1. a-SiO2 with 4.1 surface OH sites per nm², band of the O-H stretch of weakly hydrogen-bonded OH bonded to Si (one mode per cell) at the reacting site before the step O-H* + O-Hf(NEtMe)3* → (O)2Hf(NEtMe)2* + HNEtMe (earlier: Hf(NEtMe)4 binds at O-H and loses NEtMe as HNEtMe), slab model with a cell area of 1.5 nm²: PBEsol (remark: not checked against measurements; one small patch, and a learned potential made the glass; rough, from few k-points) infrared intensity per cell, sum of the two in-plane polarizations 320 km/mol
2. Si(110) with adsorbed H covering the rest of the surface, band of the antisymmetric deformation of SiH3 bonded to Si (2 modes per cell) at the reacting site after the step SiH3Cl(g) → SiH3* + Cl* (at two bonded surface atoms (bare Si and bare Si)), slab model with a cell area of 1.3 nm²: PBEsol (remark: not checked against measurements; the product may have lower forms; rough, from few k-points) infrared intensity per cell, sum of the two in-plane polarizations 150 km/mol